Simulation summary

Crystal, System, Theory, Remark, Lower limit of log10 of the uptake rate on Mo(110) over that on fluorinated HfO2 (550 °C), Upper limit of log10 of the uptake rate on Mo(110) over that on fluorinated HfO2 (550 °C)
bare Mo(110) versus amorphous HfO2 with 6.7 F per nm², "initial uptake of MoF6 with no inhibitor, precursor gas at 10 Pa", transition-state theory on r2SCAN+rVV10 (no better than guessing on published processes), "this method missed its lab check on sticking probabilities; first steps on ideal surfaces, not a film's selectivity; one patch of a glass that a learned potential made; the limits are for a further step that takes 1 s or no time; the slab has a lower form; this approach missed its lab check on selectivity; uptake on Mo(110) may be too high", 0.0, 2.5